r2SCAN gives Li2Ca2P6O18·8H2O (space group P-1) a B_0 of 39 GPa.

r2SCAN gives PrSbO4 (space group P2_1/c) a B_0 of 155 GPa.

r2SCAN gives LaMgZn2In (space group I-4m2) a B_0 of 63 GPa.

r2SCAN predicts that IrPdGa2 (space group P4/mmm) has a B_0 of 191 GPa.

r2SCAN gives Y3Ni7Al2 (space group R-3m) a B_0 of 131 GPa.

r2SCAN predicts that TlMgF3 (space group Pm-3m) has a B_0 of 80 GPa.

r2SCAN predicts that Sc2AgZn (space group Pmma) has a B_0 of 85 GPa.

r2SCAN predicts that Y10Sn3Sb3 (space group P-62m) has a B_0 of 68 GPa.